Relaxed structures from a DFT study of a regular O atom near the interface of Al2O3 on cation-terminated In0.5Ga0.5As(001)

They can include metastable forms and reference structures, such as a clean host or a free molecule. Learned potentials proposed many of the starting structures, and made any amorphous part.

A reaction's end (Al58As48Ga28H3In28O98, charge +1), relaxed in r2SCAN:
263
Lattice="11.849 0 0 0 11.7451 0 0.4268 0.5867 31.418" pbc="T T T"
In 0.477 0.117 0.037
In 6.553 5.623 -0.002
In 11.791 7.233 0.032
Ga 9.088 3.069 0.051
O 7.896 10.639 0.104
Ga 2.682 3.266 0.216
In 6.144 0.098 0.432
Ga 9.007 9.357 0.835
Ga 2.976 9.231 0.878
H 11.209 5.372 0.966
As 4.426 4.704 1.49
As 7.675 1.808 1.669
As 7.623 7.479 1.687
As 1.737 1.63 1.822
As 10.222 4.534 1.776
As 1.637 7.543 1.935
As 10.584 10.82 1.899
As 4.497 10.651 2.028
In 5.968 3.276 3.093
In 0.126 3.109 3.202
Ga 3.209 5.997 3.211
Ga 9.039 0.368 3.255
Ga 8.934 6.143 3.267
In 6.077 8.945 3.265
Ga 3.066 0.354 3.416
In 0.09 9.19 3.385
As 1.73 4.622 4.646
As 7.671 10.533 4.638
As 4.514 1.808 4.736
As 7.583 4.649 4.681
As 4.382 7.591 4.705
As 10.354 7.587 4.707
As 10.335 1.803 4.767
As 1.748 10.569 4.826
In 0.148 6.121 6.145
In 6.078 0.245 6.157
In 0.086 0.3 6.224
Ga 3.09 3.218 6.184
Ga 8.964 3.241 6.206
In 6.023 6.139 6.177
Ga 3.079 9.073 6.242
Ga 8.992 9.082 6.163
As 10.367 4.689 7.631
As 7.617 7.633 7.628
As 10.344 10.535 7.642
As 4.463 10.554 7.648
As 7.632 1.735 7.653
As 1.717 1.767 7.65
As 4.433 4.679 7.65
As 1.701 7.6 7.653
Ga 3.076 0.278 9.103
Ga 8.998 0.266 9.118
In 6.031 3.208 9.124
In 11.948 3.215 9.131
Ga 3.072 6.139 9.111
Ga 9.003 6.165 9.085
In 6.029 9.082 9.141
In 11.935 9.069 9.119
As 1.683 10.562 10.549
As 4.428 1.744 10.576
As 10.364 1.723 10.588
As 1.686 4.715 10.574
As 7.642 4.706 10.555
As 4.439 7.577 10.582
As 10.356 7.588 10.589
As 7.637 10.548 10.585
In 6.067 0.31 12.046
Ga 3.048 3.236 12.004
Ga 9.007 3.24 12.018
Ga 3.021 9.049 11.976
Ga 8.979 9.049 12.04
In 11.955 0.257 12.087
In 6.066 6.147 12.087
In 11.956 6.148 12.106
As 4.409 10.511 13.36
As 1.67 1.832 13.485
As 7.646 1.828 13.495
As 4.428 4.662 13.491
As 10.329 10.492 13.503
As 10.372 4.646 13.554
As 7.667 7.598 13.582
As 1.681 7.662 13.555
Ga 3.086 0.281 14.744
Ga 9.005 0.303 14.891
Ga 3.067 6.134 14.933
In 5.997 9.146 14.904
In 5.981 3.204 15.018
In 11.942 3.221 15.116
Ga 9.03 6.075 15.068
In 11.818 9.002 15.078
As 1.622 10.716 16.202
As 4.507 1.478 16.328
As 7.471 10.78 16.301
As 4.506 7.573 16.384
As 10.38 1.585 16.499
As 7.659 4.553 16.527
As 1.781 4.724 16.482
As 10.387 7.446 16.684
Ga 2.909 9.069 17.408
Ga 8.766 9.127 17.493
Ga 3.078 2.92 17.616
In 6.429 6.454 17.79
In 0.441 0.488 18.019
Ga 8.89 2.83 18.002
O 1.531 8.02 18.144
In 6.091 0.406 18.277
In 0.508 6.202 18.298
O 7.384 8.179 18.38
O 1.629 2.137 18.572
O 7.862 1.506 18.916
O 4.344 3.347 18.931
H 9.659 3.717 19.015
O 2.818 10.04 19.084
O 8.757 10.181 19.116
O 3.379 6.04 19.501
O 4.341 0.716 19.589
Al 1.362 9.001 19.583
Al 7.23 9.314 19.749
O 5.736 10.266 19.662
O 0.75 4.64 19.755
Al 4.59 4.855 19.773
O 6.08 5.847 19.783
O 11.508 9.348 19.822
O 11.68 11.773 19.95
Al 1.17 2.97 20.057
Al 10.206 10.656 20.117
Al 4.052 10.803 20.137
O 11.815 6.976 20.464
Al 4.391 2.262 20.56
Al 8.036 1.487 20.735
O 11.485 2.515 20.803
O 6.294 2.214 20.885
O 2.285 8.337 20.942
Al 3.122 6.832 20.986
O 9.598 0.505 21.106
O 2.617 2.944 21.079
Al 0.49 5.529 21.239
O 7.217 8.227 21.185
Al 6.22 6.73 21.349
Al 11.025 8.355 21.326
O 4.775 4.04 21.361
O 9.613 9.562 21.411
O 8.587 3.112 21.485
Al 11.445 0.859 21.619
O 3.216 10.632 21.797
Al 10.317 3.301 21.921
Al 6.73 3.702 21.889
O 7.365 11.936 21.906
O 2.153 5.679 21.989
O 4.574 6.947 21.981
O 4.325 1.218 22.158
O 10.99 4.921 22.219
O 6.955 5.45 22.342
O 1.27 0.934 22.375
Al 3.095 4.091 22.424
O 9.915 7.403 22.463
Al 8.514 8.566 22.483
O 0.358 9.065 22.51
Al 2.177 9.262 22.464
Al 6.007 1.105 22.588
Al 8.998 11.5 22.793
Al 2.898 12.125 22.802
O 10.88 11.46 23.031
O 11.03 2.333 23.232
O 6.541 2.713 23.344
Al 10.309 6.035 23.471
O 1.626 3.76 23.6
O 2.894 8.107 23.635
O 4.177 4.761 23.689
O 8.56 9.973 23.662
Al 1.062 2.073 23.772
Al 3.819 6.567 23.785
O 7.613 7.691 23.819
Al 11.823 10.233 23.803
O 8.848 1.179 23.938
Al 7.316 5.984 24.022
O 1.802 10.337 24.07
O 8.982 5.176 24.226
O 2.82 1.298 24.345
O 6.182 0.473 24.363
O 11.77 6.365 24.442
Al 7.343 1.791 24.588
Al 1.202 5.11 24.727
O 5.276 6.803 24.745
Al 10.333 1.682 24.871
Al 8.177 8.941 25.08
Al 2.408 8.986 25.096
O 12.11 1.467 25.216
Al 5.056 4.686 25.237
O 6.823 4.801 25.241
O 11.03 9.552 25.219
O 2.648 5.94 25.263
O 6.354 9.543 25.383
O 9.477 7.566 25.549
Al 8.552 4.141 25.698
Al 11.41 7.77 25.699
O 10.246 3.354 25.777
Al 6.089 11.23 25.831
Al 3.718 1.474 25.863
Al 5.395 8.16 25.886
O 4.646 3.044 25.959
O 7.835 2.523 26.065
O 1.252 8.312 26.219
O 3.731 8.76 26.226
O 9.765 0.499 26.252
O 1.042 4.308 26.314
O 4.587 11.808 26.53
O 8.588 9.703 26.68
Al 10.287 10.509 26.658
Al 0.764 1.056 26.815
O 4.545 5.363 26.92
Al 2.63 5.102 27.021
Al 9.376 6.65 27.046
O 12.122 11.179 27.028
O 2.416 1.493 27.107
Al 11.425 3.665 27.082
O 11.141 6.573 27.06
O 6.564 7.481 27.089
O 6.961 12.04 27.196
Al 8.472 1.27 27.342
O 8.738 5.035 27.25
Al 2.604 8.083 27.589
Al 4.872 3.657 27.729
O 11.576 2.069 27.86
O 1.921 6.445 27.999
Al 7.611 8.844 28.009
Al 5.601 6.329 28.132
O 3.115 3.805 28.214
O 10.819 9.463 28.166
Al 5.417 12.085 28.333
O 4.16 7.56 28.425
O 6.04 9.724 28.44
O 4.923 2.077 28.457
O 8.828 2.65 28.536
O 6.283 4.607 28.481
Al 12.107 6.202 28.451
O 8.86 7.468 28.457
Al 12.208 10.427 28.581
Al 3.095 1.943 28.739
Al 8.028 4.204 28.704
O 11.743 4.495 28.694
O 1.932 9.496 28.718
O 9.249 12.034 28.793
O 3.706 11.883 29.142
Al 10.565 1.403 29.198
Al 9.966 8.518 29.408
Al 5.194 8.566 29.433
O 8.412 9.503 29.509
O 6.189 7.116 29.749
O 11.439 7.216 29.683
O 11.761 11.767 29.701
Al 3.015 10.458 29.764
Al 8.072 11.169 29.763
O 6.518 12.034 29.82
O 1.738 2.114 29.911
Al 0.658 3.525 30.004
O 8.352 4.731 30.423
O 10.909 2.652 30.558
O 4.179 9.378 30.597
H 4.172 3.211 30.687
O 1.518 4.608 31.072
O 10.536 9.012 31.075
O 2.113 10.729 31.26

A reaction's end (Al58As48Ga28H3In28O98, charge +1), relaxed in r2SCAN:
263
Lattice="11.849 0 0 0 11.7451 0 0.4268 0.5867 31.418" pbc="T T T"
In 6.532 5.651 0.018
In 0.494 0.111 0.082
Ga 9.103 3.103 0.088
O 7.925 10.621 0.121
Ga 2.681 3.305 0.226
In 6.143 0.071 0.471
In 11.435 6.671 0.454
Ga 9.013 9.292 0.845
Ga 2.949 9.2 0.873
As 4.406 4.736 1.508
As 7.67 1.816 1.661
As 10.255 4.69 1.681
As 7.577 7.481 1.733
As 1.713 1.678 1.83
As 1.607 7.511 1.886
As 10.588 10.772 1.889
As 4.458 10.641 2.033
In 0.086 3.219 3.144
In 5.95 3.281 3.091
Ga 9.051 0.364 3.23
Ga 3.157 6.064 3.215
Ga 8.899 6.082 3.266
In 6.045 8.969 3.298
Ga 3.036 0.368 3.412
In 0.109 9.142 3.378
As 1.721 4.641 4.647
As 7.671 10.55 4.633
As 4.495 1.81 4.73
As 10.336 1.839 4.716
As 7.541 4.639 4.705
As 4.372 7.599 4.734
As 10.322 7.572 4.69
As 1.725 10.573 4.818
In 6.068 0.253 6.149
In 0.127 6.131 6.139
Ga 8.987 9.082 6.15
In 11.915 0.326 6.192
Ga 3.071 3.225 6.177
Ga 8.951 3.232 6.193
In 6.003 6.145 6.195
Ga 3.063 9.087 6.244
As 1.701 1.769 7.642
As 10.352 4.688 7.622
As 7.612 7.64 7.627
As 4.453 10.563 7.647
As 10.334 10.551 7.623
As 7.622 1.737 7.651
As 4.411 4.68 7.656
As 1.683 7.608 7.651
Ga 3.064 0.285 9.096
Ga 8.987 0.266 9.111
In 6.02 3.212 9.118
In 11.935 3.218 9.121
Ga 3.053 6.145 9.108
Ga 8.994 6.167 9.078
In 6.019 9.086 9.135
In 11.92 9.084 9.107
As 1.673 10.566 10.546
As 4.418 1.747 10.573
As 10.354 1.724 10.583
As 1.672 4.715 10.572
As 7.633 4.71 10.551
As 4.428 7.581 10.577
As 10.348 7.595 10.581
As 7.628 10.55 10.582
In 6.058 0.313 12.039
Ga 3.04 3.239 11.999
Ga 8.999 3.241 12.011
Ga 8.971 9.05 12.034
Ga 3.013 9.053 11.97
In 11.947 0.261 12.081
In 6.057 6.152 12.08
In 11.946 6.155 12.099
As 4.403 10.513 13.357
As 1.665 1.831 13.483
As 7.64 1.827 13.492
As 10.366 4.648 13.549
As 4.422 4.663 13.486
As 10.323 10.492 13.5
As 7.661 7.599 13.578
As 1.675 7.662 13.552
Ga 3.083 0.282 14.742
Ga 9 0.304 14.886
Ga 3.063 6.134 14.928
In 5.993 9.148 14.898
In 5.977 3.205 15.011
In 11.939 3.224 15.107
Ga 9.025 6.075 15.063
In 11.814 9.003 15.072
As 1.621 10.712 16.202
As 4.506 1.478 16.327
As 7.47 10.777 16.3
As 4.505 7.57 16.379
As 10.378 1.587 16.494
As 7.656 4.551 16.525
As 1.78 4.722 16.479
As 10.386 7.445 16.681
Ga 2.909 9.065 17.404
Ga 8.766 9.124 17.489
Ga 3.079 2.92 17.614
In 6.429 6.454 17.785
In 0.44 0.491 18.009
Ga 8.89 2.831 17.996
O 1.535 8.014 18.146
In 6.094 0.405 18.27
In 0.503 6.198 18.291
O 7.387 8.175 18.382
O 1.634 2.133 18.575
O 7.866 1.505 18.915
O 4.346 3.344 18.934
H 9.658 3.714 19.014
O 2.825 10.034 19.085
O 8.762 10.175 19.117
O 3.383 6.036 19.504
O 4.348 0.713 19.593
Al 1.369 8.998 19.581
Al 7.234 9.311 19.748
O 5.74 10.261 19.666
O 0.751 4.636 19.754
Al 4.595 4.853 19.772
O 6.086 5.844 19.782
O 11.516 9.344 19.827
O 11.686 11.769 19.945
Al 1.175 2.967 20.057
Al 10.212 10.651 20.113
Al 4.058 10.799 20.135
O 11.816 6.972 20.469
Al 4.398 2.262 20.558
Al 8.044 1.487 20.731
O 11.495 2.51 20.813
O 6.302 2.216 20.887
O 2.287 8.334 20.946
Al 3.124 6.828 20.987
O 9.607 0.503 21.106
O 2.62 2.941 21.084
Al 0.495 5.525 21.236
O 7.223 8.224 21.188
Al 6.226 6.727 21.346
Al 11.032 8.352 21.328
O 4.779 4.04 21.363
O 9.62 9.562 21.414
O 8.597 3.109 21.491
Al 11.456 0.849 21.611
O 3.22 10.63 21.8
Al 10.327 3.294 21.931
Al 6.738 3.703 21.889
O 7.374 11.936 21.904
O 2.156 5.674 21.994
O 4.579 6.944 21.981
O 4.334 1.221 22.16
O 11 4.916 22.227
O 6.962 5.452 22.345
O 1.275 0.928 22.378
Al 3.102 4.087 22.426
O 9.922 7.402 22.468
Al 8.52 8.565 22.483
O 0.361 9.059 22.518
Al 2.181 9.26 22.465
Al 6.016 1.106 22.584
Al 9.006 11.497 22.786
Al 2.907 12.128 22.797
O 10.888 11.46 23.035
O 11.041 2.335 23.249
O 6.547 2.716 23.345
Al 10.315 6.032 23.472
O 1.635 3.753 23.614
O 2.899 8.101 23.634
O 4.184 4.761 23.691
O 8.573 9.974 23.664
Al 1.065 2.065 23.779
Al 3.836 6.566 23.778
O 7.626 7.694 23.825
Al 11.826 10.23 23.807
O 8.857 1.173 23.934
Al 7.321 5.988 24.025
O 1.803 10.33 24.078
O 8.99 5.179 24.235
O 2.824 1.292 24.345
O 6.195 0.473 24.36
O 11.771 6.364 24.456
Al 7.354 1.792 24.581
Al 1.208 5.111 24.726
O 5.291 6.813 24.736
Al 10.337 1.664 24.87
Al 8.192 8.945 25.08
Al 2.415 8.979 25.094
O 12.117 1.447 25.228
Al 5.069 4.668 25.233
O 6.832 4.804 25.246
O 11.038 9.555 25.234
O 2.655 5.936 25.267
O 6.377 9.548 25.393
O 9.484 7.574 25.558
Al 8.561 4.145 25.705
Al 11.417 7.775 25.699
O 10.249 3.336 25.779
Al 6.102 11.238 25.833
Al 3.725 1.467 25.863
Al 5.403 8.166 25.877
O 4.652 3.037 25.957
O 7.841 2.525 26.058
O 1.262 8.306 26.222
O 3.74 8.76 26.221
O 9.767 0.49 26.256
O 1.035 4.328 26.325
O 4.598 11.806 26.523
O 8.607 9.7 26.694
Al 10.299 10.509 26.676
Al 0.774 1.008 26.82
O 4.562 5.359 26.911
Al 2.661 5.1 27.007
O 2.418 1.476 27.105
Al 11.442 3.594 27.066
O 11.139 6.623 27.094
Al 9.367 6.679 27.061
O 6.569 7.489 27.085
O 12.103 11.144 27.071
O 6.976 12.035 27.206
Al 8.479 1.283 27.348
O 8.747 5.055 27.254
Al 2.619 8.093 27.59
Al 4.884 3.651 27.732
O 11.58 2.015 27.862
O 1.938 6.444 28.004
Al 7.56 8.877 27.986
Al 5.608 6.332 28.134
O 3.123 3.799 28.197
O 10.841 9.411 28.24
Al 5.425 12.068 28.34
Al 12.149 6.102 28.379
O 4.166 7.546 28.419
O 5.983 9.741 28.403
O 4.931 2.07 28.452
O 8.79 2.66 28.528
O 6.285 4.615 28.493
O 8.842 7.488 28.482
Al 12.224 10.397 28.633
Al 3.104 1.931 28.74
Al 8.031 4.219 28.71
O 11.742 4.428 28.669
O 1.956 9.491 28.715
O 9.27 12.044 28.806
O 3.715 11.878 29.128
Al 10.612 1.365 29.234
Al 5.183 8.57 29.428
Al 9.84 8.605 29.439
O 8.335 9.555 29.491
O 6.203 7.138 29.74
O 11.771 11.736 29.742
O 11.28 6.813 29.788
Al 3.03 10.461 29.771
Al 8.077 11.227 29.79
O 6.514 12.043 29.841
O 1.742 2.098 29.905
Al 0.663 3.497 30.017
H 10.567 6.17 29.955
O 8.426 4.801 30.398
O 10.915 2.645 30.565
O 4.188 9.377 30.598
H 4.147 3.248 30.672
O 1.505 4.63 31.043
O 10.476 8.788 31.101
O 2.153 10.773 31.26

A reaction's end (Al58As48Ga28H3In28O98, charge +1), relaxed in r2SCAN:
263
Lattice="11.849 0 0 0 11.7451 0 0.4268 0.5867 31.418" pbc="T T T"
In 0.493 0.114 0.038
In 6.517 5.615 0.009
Ga 9.089 3.095 0.069
O 7.857 10.594 0.107
Ga 2.65 3.296 0.221
In 11.066 6.477 0.236
In 6.152 0.106 0.431
H 1.412 6.799 0.689
Ga 8.924 9.279 0.847
Ga 3.028 9.269 0.872
As 4.41 4.701 1.519
As 7.678 1.815 1.668
As 1.716 1.646 1.82
As 10.229 4.623 1.764
As 7.534 7.448 1.756
As 10.531 10.789 1.826
As 1.754 7.555 1.993
As 4.514 10.687 2.05
In 5.949 3.251 3.101
Ga 9.049 0.365 3.233
In 0.142 3.181 3.181
Ga 3.265 6.028 3.267
Ga 8.864 6.082 3.298
In 6.052 8.973 3.319
In 11.825 9.167 3.34
Ga 3.036 0.355 3.415
As 7.686 10.546 4.647
As 4.492 1.79 4.745
As 10.348 1.825 4.725
As 1.755 4.639 4.663
As 7.537 4.608 4.725
As 10.316 7.543 4.708
As 4.412 7.595 4.78
As 1.715 10.505 4.765
In 6.073 0.238 6.161
In 0.085 0.285 6.175
Ga 3.083 3.208 6.197
Ga 8.962 3.215 6.208
In 0.144 6.114 6.152
In 6.029 6.125 6.233
Ga 8.994 9.076 6.168
Ga 3.054 9.066 6.252
As 1.705 1.739 7.636
As 10.361 4.675 7.629
As 7.629 7.63 7.647
As 4.448 10.548 7.645
As 10.347 10.541 7.631
As 7.628 1.723 7.66
As 4.418 4.665 7.674
As 1.685 7.595 7.667
Ga 3.069 0.27 9.104
Ga 8.994 0.255 9.119
In 6.029 3.199 9.134
In 11.942 3.194 9.121
Ga 3.059 6.131 9.123
Ga 9.009 6.156 9.095
In 6.018 9.075 9.141
In 11.924 9.074 9.123
As 4.422 1.733 10.579
As 10.359 1.713 10.589
As 1.674 4.697 10.573
As 7.641 4.701 10.559
As 4.432 7.57 10.585
As 10.357 7.584 10.594
As 7.63 10.539 10.584
As 1.679 10.557 10.554
In 6.064 0.302 12.047
Ga 3.044 3.228 12.005
Ga 9.005 3.233 12.019
Ga 3.017 9.043 11.979
Ga 8.972 9.041 12.041
In 11.951 0.251 12.09
In 6.062 6.142 12.089
In 11.954 6.139 12.108
As 4.406 10.505 13.36
As 1.667 1.825 13.487
As 7.642 1.821 13.494
As 4.424 4.655 13.489
As 10.325 10.484 13.502
As 10.369 4.639 13.556
As 7.663 7.592 13.583
As 1.678 7.653 13.555
Ga 3.085 0.276 14.744
Ga 9.002 0.297 14.889
Ga 3.066 6.127 14.933
In 5.995 9.142 14.904
In 5.978 3.198 15.017
In 11.941 3.217 15.117
Ga 9.028 6.07 15.069
In 11.815 8.995 15.077
As 1.62 10.71 16.2
As 4.504 1.473 16.328
As 7.468 10.777 16.299
As 4.506 7.566 16.381
As 10.378 1.579 16.496
As 7.656 4.548 16.525
As 1.78 4.72 16.482
As 10.386 7.441 16.684
Ga 2.91 9.064 17.403
Ga 8.766 9.125 17.488
Ga 3.078 2.917 17.616
In 6.43 6.451 17.788
In 0.442 0.485 18.015
Ga 8.89 2.825 17.998
O 1.532 8.016 18.139
In 6.091 0.404 18.277
In 0.509 6.199 18.3
O 7.384 8.177 18.376
O 1.629 2.133 18.57
O 7.86 1.505 18.915
O 4.346 3.344 18.928
H 9.66 3.712 19.011
O 2.822 10.037 19.078
O 8.758 10.18 19.11
O 3.378 6.035 19.496
O 4.341 0.715 19.588
Al 1.364 8.999 19.577
Al 7.232 9.313 19.744
O 5.739 10.267 19.658
O 0.747 4.636 19.754
Al 4.59 4.852 19.77
O 6.081 5.844 19.779
O 11.511 9.346 19.816
O 11.682 11.771 19.946
Al 1.17 2.966 20.056
Al 10.207 10.654 20.111
Al 4.053 10.801 20.134
O 11.816 6.973 20.46
Al 4.393 2.26 20.56
Al 8.035 1.487 20.734
O 11.487 2.512 20.805
O 6.294 2.214 20.884
O 2.286 8.335 20.937
Al 3.12 6.828 20.98
O 9.598 0.504 21.101
O 2.619 2.941 21.076
Al 0.489 5.526 21.238
O 7.217 8.226 21.179
Al 6.221 6.728 21.345
Al 11.027 8.353 21.321
O 4.775 4.039 21.359
O 9.615 9.558 21.402
O 8.588 3.11 21.485
Al 11.448 0.855 21.615
O 3.216 10.631 21.791
Al 10.318 3.297 21.924
Al 6.731 3.702 21.889
O 7.367 11.938 21.907
O 2.153 5.676 21.985
O 4.574 6.944 21.974
O 4.326 1.216 22.16
O 10.987 4.919 22.216
O 6.954 5.451 22.341
O 1.271 0.933 22.375
Al 3.096 4.088 22.421
O 9.915 7.402 22.455
Al 8.515 8.566 22.476
O 0.36 9.064 22.507
Al 2.179 9.26 22.458
Al 6.007 1.104 22.591
Al 9.001 11.503 22.79
Al 2.898 12.121 22.803
O 10.883 11.459 23.023
O 11.031 2.334 23.238
O 6.543 2.712 23.344
Al 10.306 6.036 23.467
O 1.628 3.757 23.596
O 2.899 8.107 23.627
O 4.18 4.758 23.685
O 8.565 9.976 23.653
Al 1.061 2.071 23.773
Al 3.824 6.565 23.778
O 7.615 7.696 23.814
Al 11.828 10.236 23.798
O 8.854 1.176 23.941
Al 7.306 5.992 24.023
O 1.809 10.339 24.062
O 8.979 5.182 24.227
O 2.82 1.295 24.346
O 6.185 0.475 24.366
O 11.775 6.369 24.425
Al 7.348 1.791 24.587
Al 1.203 5.112 24.717
O 5.288 6.807 24.728
Al 10.333 1.685 24.878
Al 8.185 8.948 25.071
Al 2.414 8.986 25.089
O 12.111 1.467 25.221
Al 5.058 4.677 25.232
O 6.822 4.801 25.239
O 2.65 5.941 25.25
O 11.037 9.561 25.218
O 6.362 9.55 25.38
O 9.483 7.576 25.534
Al 8.551 4.145 25.696
Al 11.417 7.775 25.681
O 10.247 3.357 25.778
Al 6.095 11.235 25.837
Al 3.717 1.474 25.864
Al 5.401 8.163 25.871
O 4.645 3.043 25.959
O 7.838 2.526 26.062
O 1.256 8.318 26.211
O 3.738 8.757 26.216
O 9.769 0.508 26.266
O 1.045 4.312 26.305
O 4.593 11.815 26.535
O 8.598 9.712 26.67
Al 10.297 10.515 26.664
Al 0.765 1.054 26.819
O 4.548 5.368 26.909
Al 2.635 5.109 27.008
O 11.145 6.571 27.03
Al 9.381 6.655 27.028
O 12.121 11.179 27.038
O 2.417 1.495 27.11
Al 11.431 3.664 27.078
O 6.561 7.488 27.08
O 8.735 5.045 27.244
O 6.966 12.048 27.203
Al 8.474 1.284 27.352
Al 2.613 8.094 27.589
Al 4.872 3.667 27.728
O 11.581 2.071 27.869
O 1.929 6.453 27.98
Al 7.616 8.853 27.994
Al 5.602 6.338 28.126
O 3.114 3.813 28.206
O 10.826 9.468 28.184
Al 5.418 12.101 28.334
Al 12.115 6.207 28.419
O 8.852 7.475 28.432
O 4.167 7.566 28.426
O 6.047 9.731 28.435
O 4.924 2.093 28.464
O 8.815 2.669 28.534
O 6.281 4.62 28.483
Al 12.229 10.415 28.588
Al 3.096 1.954 28.74
Al 8.027 4.223 28.705
O 11.749 4.5 28.683
O 1.965 9.518 28.694
O 9.248 12.053 28.815
O 3.711 11.897 29.144
Al 10.58 1.399 29.211
Al 9.962 8.504 29.401
Al 5.205 8.572 29.428
O 8.422 9.514 29.485
O 11.405 7.193 29.638
O 6.195 7.12 29.749
O 11.776 11.761 29.709
Al 3.028 10.465 29.764
Al 8.063 11.17 29.759
O 6.515 12.047 29.821
O 1.744 2.137 29.921
Al 0.646 3.534 30.001
O 8.355 4.755 30.429
O 10.905 2.664 30.561
O 4.2 9.388 30.598
H 4.148 3.291 30.674
O 1.473 4.641 31.08
O 10.392 8.801 31.153
O 2.168 10.769 31.276
